Relaxed structures from a DFT study of an adlayer of CH3CH(CH2)CH3 on Al-terminated D023-ZrAl3(110)

They can include metastable forms and reference structures, such as a clean host or a free molecule. Learned potentials proposed many of the starting structures, and made any amorphous part.

A slab (Al66C12H27Zr18), relaxed in rev-vdW-DF2 with the first 48 atoms held:
123
Lattice="12.1265 0 0 -0.2084 12.1247 0 0 0 27.5" pbc="T T F"
Al 6.063 0 6
Al 0.993 1.01 6
Al 8.05 2.021 6
Al 2.979 3.031 6
Al 10.036 4.042 6
Al 4.966 5.052 6
Al -0.104 6.062 6
Al 6.952 7.073 6
Al 1.882 8.083 6
Al 8.938 9.094 6
Al 3.869 10.104 6
Al 10.925 11.114 6
Al 3.529 0.505 7.417
Zr 10.662 1.439 7.417
Zr 5.437 2.602 7.417
Al 0.444 3.537 7.417
Al 7.502 4.546 7.417
Zr 2.508 5.481 7.417
Zr 9.41 6.644 7.417
Al 4.416 7.579 7.417
Al 11.474 8.588 7.417
Zr 6.481 9.523 7.417
Zr 1.256 10.685 7.417
Al 8.389 11.62 7.417
Al 6.063 0 8.834
Al 0.993 1.01 8.834
Al 8.05 2.021 8.834
Al 2.979 3.031 8.834
Al 10.036 4.042 8.834
Al 4.966 5.052 8.834
Al -0.104 6.062 8.834
Al 6.952 7.073 8.834
Al 1.882 8.083 8.834
Al 8.938 9.094 8.834
Al 3.869 10.104 8.834
Al 10.925 11.114 8.834
Zr 3.451 0.581 10.25
Al 10.584 1.516 10.25
Al 5.515 2.525 10.25
Zr 0.522 3.46 10.25
Zr 7.423 4.623 10.25
Al 2.43 5.558 10.25
Al 9.488 6.567 10.25
Zr 4.495 7.502 10.25
Zr 11.396 8.665 10.25
Al 6.403 9.599 10.25
Al 1.334 10.608 10.25
Zr 8.467 11.543 10.25
Al 8.043 2.018 11.579
Al 10.035 4.035 11.582
Al 12.016 6.062 11.584
Al 1.881 8.076 11.585
Al 3.862 10.1 11.586
Al 5.853 12.117 11.586
Al 2.992 3.044 11.667
Al 6.965 7.084 11.668
Al 10.938 11.126 11.662
Al 1.025 1.039 11.752
Al 4.995 5.082 11.752
Al 8.967 9.126 11.754
Zr 10.646 1.441 13.044
Zr 5.441 2.584 13.043
Zr 2.489 5.486 13.039
Zr 9.414 6.629 13.049
Zr 6.458 9.525 13.038
Zr 1.263 10.665 13.037
Al 3.422 0.577 13.411
Al 0.518 3.435 13.408
Al 7.397 4.618 13.404
Al 4.491 7.471 13.411
Al 11.372 8.661 13.409
Al 8.459 11.517 13.387
Al 8.046 2.019 14.22
Al 10.033 4.037 14.224
Al -0.105 6.061 14.229
Al 1.883 8.077 14.232
Al 3.86 10.106 14.235
Al 5.859 12.115 14.234
Al 3.005 3.063 14.417
Al 6.984 7.103 14.423
Al 10.955 11.143 14.409
Al 0.966 1 14.802
Al 4.96 5.014 14.797
Al 8.921 9.081 14.789
H 0.058 3.571 16.482
H 7.28 3.644 16.515
H 11.566 8.447 16.517
C 9.006 9.666 16.742
C 1.416 1.093 16.786
H 10.722 1.45 16.795
C 5.157 5.51 16.766
H 9.29 10.735 16.785
H 2.46 1.442 16.9
H 4.929 2.664 16.881
H 5.73 6.455 16.857
H 9.534 6.89 16.907
H 4.12 5.783 17.047
H 7.935 9.646 17.027
H 1.442 0.021 17.068
H 11.687 9.981 17.413
C 0.502 3.368 17.472
H 1.522 3.788 17.47
C 7.186 4.152 17.491
H 7.815 5.055 17.457
C 11.332 8.939 17.478
C 11.207 1.316 17.778
C 0.509 1.866 17.76
C 4.879 3.214 17.837
C 5.721 4.49 17.773
C 9.831 8.871 17.766
C 9.365 7.418 17.862
H 11.194 0.239 18.016
H 3.821 3.44 18.047
H 8.288 7.361 18.092
H 12.037 3.918 18.222
H 7.597 3.477 18.259
H 11.915 8.434 18.263
H 10.59 1.834 18.529
H 5.242 2.537 18.626
H 9.909 6.871 18.649
H 0.928 1.729 18.778
H 5.68 4.963 18.775
H 9.667 9.339 18.758

A slab (Al66C12H27Zr18), relaxed in rev-vdW-DF2 with the first 48 atoms held:
123
Lattice="12.1265 0 0 -0.2084 12.1247 0 0 0 27.5" pbc="T T F"
Al 6.063 0 6
Al 0.993 1.01 6
Al 8.05 2.021 6
Al 2.979 3.031 6
Al 10.036 4.042 6
Al 4.966 5.052 6
Al -0.104 6.062 6
Al 6.952 7.073 6
Al 1.882 8.083 6
Al 8.938 9.094 6
Al 3.869 10.104 6
Al 10.925 11.114 6
Al 3.529 0.505 7.417
Zr 10.662 1.439 7.417
Zr 5.437 2.602 7.417
Al 0.444 3.537 7.417
Al 7.502 4.546 7.417
Zr 2.508 5.481 7.417
Zr 9.41 6.644 7.417
Al 4.416 7.579 7.417
Al 11.474 8.588 7.417
Zr 6.481 9.523 7.417
Zr 1.256 10.685 7.417
Al 8.389 11.62 7.417
Al 6.063 0 8.834
Al 0.993 1.01 8.834
Al 8.05 2.021 8.834
Al 2.979 3.031 8.834
Al 10.036 4.042 8.834
Al 4.966 5.052 8.834
Al -0.104 6.062 8.834
Al 6.952 7.073 8.834
Al 1.882 8.083 8.834
Al 8.938 9.094 8.834
Al 3.869 10.104 8.834
Al 10.925 11.114 8.834
Zr 3.451 0.581 10.25
Al 10.584 1.516 10.25
Al 5.515 2.525 10.25
Zr 0.522 3.46 10.25
Zr 7.423 4.623 10.25
Al 2.43 5.558 10.25
Al 9.488 6.567 10.25
Zr 4.495 7.502 10.25
Zr 11.396 8.665 10.25
Al 6.403 9.599 10.25
Al 1.334 10.608 10.25
Zr 8.467 11.543 10.25
Al 8.044 2.016 11.586
Al 10.036 4.033 11.584
Al 12.016 6.059 11.583
Al 1.88 8.075 11.584
Al 3.862 10.101 11.583
Al 5.854 12.118 11.584
Al 2.992 3.042 11.669
Al 6.964 7.083 11.666
Al 10.938 11.125 11.668
Al 1.021 1.04 11.751
Al 4.992 5.081 11.75
Al 8.966 9.124 11.75
Zr 10.643 1.441 13.038
Zr 5.446 2.584 13.039
Zr 2.486 5.482 13.039
Zr 9.416 6.627 13.043
Zr 6.459 9.525 13.032
Zr 1.262 10.671 13.048
Al 3.425 0.581 13.425
Al 0.515 3.431 13.402
Al 7.398 4.623 13.416
Al 4.491 7.472 13.4
Al 11.37 8.663 13.419
Al 8.46 11.519 13.389
Al 8.045 2.021 14.233
Al 10.036 4.032 14.23
Al 12.016 6.062 14.226
Al 1.885 8.075 14.23
Al 3.869 10.102 14.227
Al 5.856 12.116 14.23
Al 3.008 3.057 14.425
Al 6.989 7.111 14.429
Al 10.96 11.144 14.426
Al 0.978 1.002 14.806
Al 4.946 5.02 14.775
Al 8.909 9.075 14.768
H 7.587 4.436 16.539
H 3.738 1.488 16.634
H 6.803 6.833 16.602
H 11.333 8.137 16.561
C 5.058 5.537 16.73
C 8.981 9.599 16.723
H 10.912 10.593 16.745
H 2.4 11.295 16.733
C 0.883 1.421 16.799
H 4.254 6.288 16.848
H 8.324 10.488 16.791
H 0.727 2.513 16.888
H 12.039 0.963 17.076
H 4.74 4.654 17.318
C 6.367 6.074 17.317
H 8.464 8.798 17.287
C 10.328 9.888 17.395
C 7.413 4.974 17.485
C 11.166 8.618 17.538
C 3.274 1.729 17.608
H 3.111 2.818 17.652
C 1.997 11.578 17.721
C 1.964 0.962 17.79
H 8.378 5.378 17.829
H 1.063 11.015 17.866
H 0.023 8.824 17.99
H 7.064 4.237 18.228
H 10.641 7.891 18.181
H 4.009 1.468 18.387
H 5.456 7.683 18.477
H 2.717 11.25 18.488
C 6.151 6.842 18.623
H 9.604 11.54 18.626
C 10.154 10.594 18.743
H 1.594 1.192 18.81
H 7.098 7.241 19.02
H 11.125 10.816 19.215
H 5.717 6.173 19.384
H 9.58 9.954 19.433

A slab (Al66C12H27Zr18), relaxed in rev-vdW-DF2 with the first 48 atoms held:
123
Lattice="12.1265 0 0 -0.2084 12.1247 0 0 0 27.5" pbc="T T F"
Al 6.063 0 6
Al 0.993 1.01 6
Al 8.05 2.021 6
Al 2.979 3.031 6
Al 10.036 4.042 6
Al 4.966 5.052 6
Al -0.104 6.062 6
Al 6.952 7.073 6
Al 1.882 8.083 6
Al 8.938 9.094 6
Al 3.869 10.104 6
Al 10.925 11.114 6
Al 3.529 0.505 7.417
Zr 10.662 1.439 7.417
Zr 5.437 2.602 7.417
Al 0.444 3.537 7.417
Al 7.502 4.546 7.417
Zr 2.508 5.481 7.417
Zr 9.41 6.644 7.417
Al 4.416 7.579 7.417
Al 11.474 8.588 7.417
Zr 6.481 9.523 7.417
Zr 1.256 10.685 7.417
Al 8.389 11.62 7.417
Al 6.063 0 8.834
Al 0.993 1.01 8.834
Al 8.05 2.021 8.834
Al 2.979 3.031 8.834
Al 10.036 4.042 8.834
Al 4.966 5.052 8.834
Al -0.104 6.062 8.834
Al 6.952 7.073 8.834
Al 1.882 8.083 8.834
Al 8.938 9.094 8.834
Al 3.869 10.104 8.834
Al 10.925 11.114 8.834
Zr 3.451 0.581 10.25
Al 10.584 1.516 10.25
Al 5.515 2.525 10.25
Zr 0.522 3.46 10.25
Zr 7.423 4.623 10.25
Al 2.43 5.558 10.25
Al 9.488 6.567 10.25
Zr 4.495 7.502 10.25
Zr 11.396 8.665 10.25
Al 6.403 9.599 10.25
Al 1.334 10.608 10.25
Zr 8.467 11.543 10.25
Al 8.043 2.02 11.584
Al 10.034 4.035 11.586
Al 12.015 6.058 11.587
Al 1.88 8.075 11.586
Al 3.862 10.101 11.579
Al 5.854 12.118 11.581
Al 2.992 3.042 11.667
Al 6.966 7.085 11.662
Al 10.937 11.127 11.667
Al 1.022 1.041 11.752
Al 4.994 5.084 11.754
Al 8.97 9.122 11.752
Zr 10.643 1.444 13.039
Zr 5.441 2.587 13.05
Zr 2.485 5.484 13.038
Zr 9.416 6.623 13.038
Zr 6.465 9.524 13.043
Zr 1.26 10.667 13.043
Al 3.425 0.576 13.402
Al 0.518 3.43 13.409
Al 7.399 4.619 13.411
Al 4.486 7.476 13.388
Al 11.366 8.661 13.416
Al 8.463 11.517 13.407
Al 8.049 2.02 14.229
Al 10.037 4.036 14.233
Al 12.014 6.066 14.235
Al 1.885 8.074 14.234
Al 3.864 10.102 14.22
Al 5.852 12.119 14.224
Al 3.011 3.063 14.421
Al 6.982 7.101 14.409
Al 10.95 11.148 14.42
Al 0.988 0.971 14.794
Al 4.948 5.04 14.788
Al 8.909 9.085 14.805
H 7.578 4.374 16.523
H 7.969 11.649 16.476
H 3.051 11.657 16.539
C 5.03 5.616 16.743
C 1.214 1.491 16.755
H 1.832 2.409 16.834
H 5.328 6.681 16.792
C 9.34 9.178 16.794
H 6.516 9.522 16.781
H 5.533 2.831 16.896
H 10.381 9.531 16.918
H 0.664 10.781 16.907
H 0.193 1.818 17.034
H 3.958 5.608 17.022
H 9.367 8.107 17.076
H 7.71 5.9 17.43
C 3.183 0.059 17.508
H 3.848 0.935 17.463
C 7.344 4.862 17.486
C 8.407 11.449 17.471
H 9.423 11.876 17.475
C 1.732 0.461 17.778
C 5.841 4.807 17.767
C 6.995 9.389 17.766
C 8.421 9.947 17.759
C 5.361 3.357 17.852
C 0.629 11.347 17.855
H 6.986 8.312 18.002
H 4.282 3.308 18.073
H 11.706 11.62 18.052
H 7.806 11.996 18.215
H 7.919 4.344 18.271
H 3.354 11.503 18.287
H 6.37 9.902 18.514
H 5.894 2.802 18.641
H 0.958 10.667 18.657
H 1.706 0.949 18.773
H 5.676 5.27 18.761
H 8.832 9.813 18.78

A slab (Al66C12H27Zr18), relaxed in rev-vdW-DF2 with the first 48 atoms held:
123
Lattice="12.1265 0 0 -0.2084 12.1247 0 0 0 27.5" pbc="T T F"
Al 6.063 0 6
Al 0.993 1.01 6
Al 8.05 2.021 6
Al 2.979 3.031 6
Al 10.036 4.042 6
Al 4.966 5.052 6
Al -0.104 6.062 6
Al 6.952 7.073 6
Al 1.882 8.083 6
Al 8.938 9.094 6
Al 3.869 10.104 6
Al 10.925 11.114 6
Al 3.529 0.505 7.417
Zr 10.662 1.439 7.417
Zr 5.437 2.602 7.417
Al 0.444 3.537 7.417
Al 7.502 4.546 7.417
Zr 2.508 5.481 7.417
Zr 9.41 6.644 7.417
Al 4.416 7.579 7.417
Al 11.474 8.588 7.417
Zr 6.481 9.523 7.417
Zr 1.256 10.685 7.417
Al 8.389 11.62 7.417
Al 6.063 0 8.834
Al 0.993 1.01 8.834
Al 8.05 2.021 8.834
Al 2.979 3.031 8.834
Al 10.036 4.042 8.834
Al 4.966 5.052 8.834
Al -0.104 6.062 8.834
Al 6.952 7.073 8.834
Al 1.882 8.083 8.834
Al 8.938 9.094 8.834
Al 3.869 10.104 8.834
Al 10.925 11.114 8.834
Zr 3.451 0.581 10.25
Al 10.584 1.516 10.25
Al 5.515 2.525 10.25
Zr 0.522 3.46 10.25
Zr 7.423 4.623 10.25
Al 2.43 5.558 10.25
Al 9.488 6.567 10.25
Zr 4.495 7.502 10.25
Zr 11.396 8.665 10.25
Al 6.403 9.599 10.25
Al 1.334 10.608 10.25
Zr 8.467 11.543 10.25
Al 8.044 2.019 11.582
Al 10.034 4.034 11.586
Al 12.016 6.059 11.584
Al 1.881 8.075 11.584
Al 3.862 10.102 11.581
Al 5.853 12.117 11.582
Al 2.99 3.04 11.669
Al 6.964 7.082 11.671
Al 8.965 9.121 11.75
Al 10.936 11.123 11.674
Al 1.021 1.04 11.75
Al 4.994 5.08 11.751
Zr 10.642 1.442 13.036
Zr 5.443 2.583 13.042
Zr 2.487 5.482 13.038
Zr 9.416 6.625 13.047
Zr 6.459 9.526 13.035
Zr 1.262 10.67 13.047
Al 3.428 0.578 13.405
Al 0.515 3.435 13.391
Al 7.401 4.615 13.413
Al 4.487 7.476 13.399
Al 11.368 8.665 13.422
Al 8.466 11.514 13.402
Al 8.049 2.017 14.226
Al 10.038 4.031 14.234
Al 12.018 6.063 14.23
Al 1.882 8.076 14.23
Al 3.864 10.103 14.225
Al 5.857 12.115 14.227
Al 3.01 3.06 14.429
Al 6.977 7.099 14.424
Al 10.963 11.15 14.444
Al 0.981 0.996 14.769
Al 4.959 5.041 14.763
Al 8.916 9.069 14.776
H 3.196 12.044 16.45
H 11.495 8.384 16.507
C 1.101 1.472 16.738
H 6.29 2.913 16.676
C 8.977 9.536 16.742
C 5.024 5.386 16.756
H 10.76 10.774 16.763
H 1.636 2.428 16.912
H 4.242 6.15 16.92
H 8.215 10.331 16.852
H 0.044 1.686 16.991
H 3.926 3.558 17.129
H 5.978 5.843 17.082
H 8.579 8.656 17.286
C 10.289 9.975 17.4
C 3.17 0.21 17.488
C 11.292 8.827 17.496
H 0.96 11.564 17.467
C 4.745 4.14 17.612
C 1.666 0.404 17.688
H 3.711 1.148 17.699
C 5.974 3.234 17.683
H 0.124 9.159 17.924
H 6.818 3.773 18.145
H 10.888 8.028 18.142
H 3.362 11.556 18.156
H 5.78 2.33 18.281
H 9.398 11.495 18.693
C 10.053 10.613 18.772
C 4.258 4.514 19.016
H 3.344 5.126 18.969
C 1.374 0.768 19.149
H 10.997 10.924 19.244
H 0.296 0.906 19.32
H 1.878 1.712 19.414
H 9.561 9.889 19.442
H 5.028 5.098 19.547
H 4.039 3.616 19.617
H 1.526 12.112 19.839

A slab (Al66C16H36Zr18), relaxed in rev-vdW-DF2 with the first 48 atoms held:
136
Lattice="12.1265 0 0 -0.2084 12.1247 0 0 0 27.5" pbc="T T F"
Al 6.063 0 6
Al 0.993 1.01 6
Al 8.05 2.021 6
Al 2.979 3.031 6
Al 10.036 4.042 6
Al 4.966 5.052 6
Al -0.104 6.062 6
Al 6.952 7.073 6
Al 1.882 8.083 6
Al 8.938 9.094 6
Al 3.869 10.104 6
Al 10.925 11.114 6
Al 3.529 0.505 7.417
Zr 10.662 1.439 7.417
Zr 5.437 2.602 7.417
Al 0.444 3.537 7.417
Al 7.502 4.546 7.417
Zr 2.508 5.481 7.417
Zr 9.41 6.644 7.417
Al 4.416 7.579 7.417
Al 11.474 8.588 7.417
Zr 6.481 9.523 7.417
Zr 1.256 10.685 7.417
Al 8.389 11.62 7.417
Al 6.063 0 8.834
Al 0.993 1.01 8.834
Al 8.05 2.021 8.834
Al 2.979 3.031 8.834
Al 10.036 4.042 8.834
Al 4.966 5.052 8.834
Al -0.104 6.062 8.834
Al 6.952 7.073 8.834
Al 1.882 8.083 8.834
Al 8.938 9.094 8.834
Al 3.869 10.104 8.834
Al 10.925 11.114 8.834
Zr 3.451 0.581 10.25
Al 10.584 1.516 10.25
Al 5.515 2.525 10.25
Zr 0.522 3.46 10.25
Zr 7.423 4.623 10.25
Al 2.43 5.558 10.25
Al 9.488 6.567 10.25
Zr 4.495 7.502 10.25
Zr 11.396 8.665 10.25
Al 6.403 9.599 10.25
Al 1.334 10.608 10.25
Zr 8.467 11.543 10.25
Al 8.04 2.019 11.564
Al 10.036 4.035 11.579
Al 12.016 6.059 11.58
Al 1.88 8.07 11.581
Al 3.86 10.099 11.552
Al 3 3.042 11.666
Al 4.992 5.08 11.745
Al 6.967 7.086 11.662
Al 10.934 11.128 11.659
Al 5.841 12.118 11.7
Al 1.036 1.039 11.755
Al 8.963 9.13 11.754
Zr 10.656 1.441 13.041
Zr 5.448 2.606 13.044
Zr 2.486 5.479 13.025
Zr 9.419 6.629 13.03
Zr 6.451 9.509 13.027
Zr 1.256 10.658 13.023
Al 3.487 0.537 13.371
Al 0.534 3.426 13.432
Al 7.396 4.64 13.432
Al 4.483 7.464 13.384
Al 11.369 8.66 13.404
Al 8.413 11.54 13.395
Al 8.059 2.044 14.199
Al 10.038 4.043 14.22
Al 12.019 6.052 14.223
Al 1.873 8.064 14.225
Al 3.837 10.064 14.184
Al 3.028 3.031 14.414
Al 6.981 7.113 14.421
Al 10.94 11.15 14.407
Al 5.881 12.078 14.582
Al 0.995 0.982 14.771
Al 4.94 5.051 14.8
Al 8.912 9.085 14.768
H 11.566 8.33 16.424
H 5.851 9.458 16.533
C 5.86 0.105 16.59
H 7.682 5.73 16.637
H 5.432 1.115 16.724
H 11.324 2.635 16.686
H 1.527 3.705 16.683
C 9.096 9.574 16.726
H 10.925 10.746 16.692
H 3.858 11.022 16.705
H 2.53 0.748 16.833
C 1.434 0.859 16.754
H 6.586 3.397 16.841
C 4.823 5.602 16.761
H 4.653 6.695 16.769
H 8.379 10.406 16.852
H 0.812 11.99 17.016
H 6.864 0.141 17.059
H 3.857 5.152 17.057
H 8.678 8.724 17.299
C 10.444 9.964 17.342
C 4.774 11.198 17.318
C 11.41 8.784 17.415
C 5.482 9.855 17.495
C 7.19 6.023 17.584
H 6.993 7.108 17.555
H 10.985 1.227 17.712
C 11.563 2.162 17.655
H 2.807 3.043 17.743
C 1.721 3.215 17.656
C 0.94 1.905 17.767
C 6.182 3.729 17.813
C 5.9 5.231 17.792
H 0.267 9.087 17.81
H 4.81 9.102 17.939
H 5.265 3.15 18.004
H 11 8.003 18.078
H 6.353 9.968 18.162
H 1.429 3.932 18.44
H 7.92 5.837 18.389
H 11.209 2.832 18.454
H 3.966 0.549 18.578
H 6.916 3.465 18.592
C 10.271 10.613 18.719
H 9.599 11.483 18.669
C 4.302 11.723 18.68
H 1.134 1.498 18.781
H 5.509 5.511 18.792
H 11.236 10.944 19.137
H 3.637 11.001 19.182
H 5.17 11.901 19.336
H 9.828 9.888 19.422

A slab (Al66C16H36Zr18), relaxed in rev-vdW-DF2 with the first 48 atoms held:
136
Lattice="12.1265 0 0 -0.2084 12.1247 0 0 0 27.5" pbc="T T F"
Al 6.063 0 6
Al 0.993 1.01 6
Al 8.05 2.021 6
Al 2.979 3.031 6
Al 10.036 4.042 6
Al 4.966 5.052 6
Al -0.104 6.062 6
Al 6.952 7.073 6
Al 1.882 8.083 6
Al 8.938 9.094 6
Al 3.869 10.104 6
Al 10.925 11.114 6
Al 3.529 0.505 7.417
Zr 10.662 1.439 7.417
Zr 5.437 2.602 7.417
Al 0.444 3.537 7.417
Al 7.502 4.546 7.417
Zr 2.508 5.481 7.417
Zr 9.41 6.644 7.417
Al 4.416 7.579 7.417
Al 11.474 8.588 7.417
Zr 6.481 9.523 7.417
Zr 1.256 10.685 7.417
Al 8.389 11.62 7.417
Al 6.063 0 8.834
Al 0.993 1.01 8.834
Al 8.05 2.021 8.834
Al 2.979 3.031 8.834
Al 10.036 4.042 8.834
Al 4.966 5.052 8.834
Al -0.104 6.062 8.834
Al 6.952 7.073 8.834
Al 1.882 8.083 8.834
Al 8.938 9.094 8.834
Al 3.869 10.104 8.834
Al 10.925 11.114 8.834
Zr 3.451 0.581 10.25
Al 10.584 1.516 10.25
Al 5.515 2.525 10.25
Zr 0.522 3.46 10.25
Zr 7.423 4.623 10.25
Al 2.43 5.558 10.25
Al 9.488 6.567 10.25
Zr 4.495 7.502 10.25
Zr 11.396 8.665 10.25
Al 6.403 9.599 10.25
Al 1.334 10.608 10.25
Zr 8.467 11.543 10.25
Al 8.046 2.019 11.557
Al 10.038 4.034 11.582
Al 12.018 6.06 11.584
Al 1.873 8.073 11.587
Al 3.858 10.1 11.559
Al 2.995 3.04 11.666
Al 4.993 5.082 11.746
Al 6.966 7.088 11.672
Al 8.968 9.129 11.743
Al 10.925 11.115 11.666
Al 5.842 12.122 11.692
Al 1.032 1.036 11.762
Zr 10.651 1.429 13.038
Zr 5.452 2.606 13.031
Zr 2.489 5.478 13.044
Zr 9.426 6.63 13.039
Zr 6.457 9.523 13.032
Zr 1.244 10.659 13.043
Al 11.407 8.627 13.311
Al 8.399 11.567 13.344
Al 3.484 0.542 13.368
Al 0.527 3.422 13.401
Al 7.403 4.64 13.416
Al 4.496 7.466 13.412
Al 8.06 2.053 14.188
Al 10.048 4.025 14.224
Al -0.105 6.047 14.235
Al 1.889 8.067 14.238
Al 3.842 10.072 14.196
Al 3.045 3.045 14.42
Al 7.001 7.133 14.448
Al 10.911 11.102 14.454
Al 8.937 9.107 14.626
Al 5.876 12.107 14.562
Al 0.965 0.946 14.745
Al 4.966 5.036 14.782
H 11.455 8.469 16.37
C 9.809 9.869 16.369
H 10.262 10.898 16.427
H 7.151 3.599 16.518
C 5.868 0.179 16.566
H 0.351 3.329 16.565
H 6.264 9.607 16.612
H 5.319 1.133 16.674
C 1.446 1.463 16.652
H 2.504 1.796 16.704
H 4.07 10.837 16.696
H 10.801 1.484 16.801
C 5.108 5.474 16.758
H 9.386 7.183 16.928
H 8.88 10.057 16.948
H 6.863 0.351 17.024
H 4.105 5.88 16.994
H 5.815 6.303 16.968
C 10.743 8.892 17.108
H 1.43 0.525 17.244
C 0.536 2.52 17.302
C 4.929 11.184 17.322
H 4.814 3.426 17.39
C 6.905 3.878 17.557
C 5.842 9.982 17.56
C 11.305 1.92 17.68
C 5.439 4.294 17.687
C 9.949 7.728 17.704
H 0.06 10.407 17.734
H 7.569 4.713 17.843
H 5.305 9.15 18.045
H 10.633 2.681 18.106
H 7.141 3.018 18.203
H 2.158 3.643 18.237
H 10.619 7.007 18.198
C 11.57 9.609 18.18
H 6.682 10.271 18.216
H 11.434 1.121 18.431
H 3.844 0.396 18.47
C 1.208 3.163 18.52
H 9.228 8.093 18.456
C 4.331 11.684 18.642
H 0.121 8.909 18.694
H 10.915 10.069 18.939
H 0.562 3.93 18.978
C 5.107 4.627 19.147
H 3.783 10.884 19.166
H 1.431 2.403 19.288
H 4.05 4.908 19.263
H 5.131 12.043 19.311
H 5.72 5.476 19.493
H 5.309 3.77 19.809

A slab (Al66C16H36Zr18), relaxed in rev-vdW-DF2 with the first 48 atoms held:
136
Lattice="12.1265 0 0 -0.2084 12.1247 0 0 0 27.5" pbc="T T F"
Al 6.063 0 6
Al 0.993 1.01 6
Al 8.05 2.021 6
Al 2.979 3.031 6
Al 10.036 4.042 6
Al 4.966 5.052 6
Al -0.104 6.062 6
Al 6.952 7.073 6
Al 1.882 8.083 6
Al 8.938 9.094 6
Al 3.869 10.104 6
Al 10.925 11.114 6
Al 3.529 0.505 7.417
Zr 10.662 1.439 7.417
Zr 5.437 2.602 7.417
Al 0.444 3.537 7.417
Al 7.502 4.546 7.417
Zr 2.508 5.481 7.417
Zr 9.41 6.644 7.417
Al 4.416 7.579 7.417
Al 11.474 8.588 7.417
Zr 6.481 9.523 7.417
Zr 1.256 10.685 7.417
Al 8.389 11.62 7.417
Al 6.063 0 8.834
Al 0.993 1.01 8.834
Al 8.05 2.021 8.834
Al 2.979 3.031 8.834
Al 10.036 4.042 8.834
Al 4.966 5.052 8.834
Al -0.104 6.062 8.834
Al 6.952 7.073 8.834
Al 1.882 8.083 8.834
Al 8.938 9.094 8.834
Al 3.869 10.104 8.834
Al 10.925 11.114 8.834
Zr 3.451 0.581 10.25
Al 10.584 1.516 10.25
Al 5.515 2.525 10.25
Zr 0.522 3.46 10.25
Zr 7.423 4.623 10.25
Al 2.43 5.558 10.25
Al 9.488 6.567 10.25
Zr 4.495 7.502 10.25
Zr 11.396 8.665 10.25
Al 6.403 9.599 10.25
Al 1.334 10.608 10.25
Zr 8.467 11.543 10.25
Al 1.879 8.073 11.549
Al 8.044 2.019 11.58
Al 10.036 4.033 11.577
Al 12.012 6.06 11.576
Al 5.853 12.114 11.556
Al 2.993 3.041 11.661
Al 6.963 7.09 11.669
Al 8.964 9.12 11.742
Al 3.859 10.092 11.701
Al 10.935 11.126 11.669
Al 1.026 1.036 11.75
Al 4.995 5.093 11.755
Zr 10.65 1.441 13.043
Zr 5.44 2.594 13.042
Zr 2.484 5.481 13.026
Zr 9.411 6.622 13.031
Zr 6.481 9.532 13.039
Zr 1.246 10.66 13.017
Al 3.445 0.528 13.409
Al 0.518 3.428 13.405
Al 7.387 4.633 13.425
Al 4.458 7.533 13.384
Al 11.363 8.655 13.385
Al 8.486 11.507 13.434
Al 6.091 0.006 14.183
Al 8.047 2.028 14.222
Al 10.029 4.041 14.218
Al 12.011 6.048 14.215
Al 1.847 8.059 14.174
Al 3.004 3.042 14.404
Al 6.964 7.122 14.421
Al 10.976 11.136 14.435
Al 3.857 10.126 14.578
Al 0.993 0.984 14.795
Al 4.936 5.042 14.785
Al 8.957 9.048 14.795
H 11.655 8.205 16.343
H 0.589 3.801 16.47
H 7.59 4.486 16.531
H 10.824 2.042 16.648
C 3.609 10.062 16.59
H 6.296 10.691 16.569
H 2.516 10.167 16.727
C 1.373 1.08 16.793
H 5.655 2.762 16.761
C 4.955 5.525 16.765
C 9.153 9.378 16.783
H 2.458 1.238 16.933
H 5.206 6.598 16.869
H 3.868 9.044 16.944
H 10.973 10.556 16.85
H 3.882 5.452 17.032
H 8.44 10.194 16.993
H 4.235 12.102 16.958
H 1.195 0.028 17.096
H 8.736 8.478 17.278
C 11.48 8.539 17.378
C 10.505 9.715 17.425
C 4.338 11.11 17.448
C 0.925 3.49 17.475
H 2.01 3.678 17.537
C 7.298 4.885 17.519
H 7.584 5.95 17.547
C 5.828 10.795 17.563
C 11.208 1.79 17.652
C 0.592 2.02 17.727
C 5.426 3.216 17.741
H 10.95 0.739 17.849
C 5.797 4.702 17.755
H 0.328 8.8 17.821
H 4.35 3.067 17.934
H 11.067 7.682 17.938
H 5.98 9.836 18.089
H 6.37 11.578 18.117
H 0.429 4.147 18.208
H 7.893 4.356 18.281
H 10.671 2.415 18.384
H 5.986 2.658 18.509
H 0.911 1.787 18.765
H 5.578 5.086 18.771
C 3.713 11.223 18.844
H 2.647 11.486 18.784
C 10.333 10.209 18.865
H 9.645 11.067 18.916
H 11.296 10.511 19.308
H 3.796 10.261 19.377
H 4.221 11.991 19.45
H 9.909 9.405 19.489
